- As2AuSm (P4/nmm), element: Au: r²SCAN mean screening shift of Au 4f7/2 0.17 eV
- AcAuSb2 (P4/nmm), element: Au: r²SCAN mean screening shift of Au 4f7/2 0.18 eV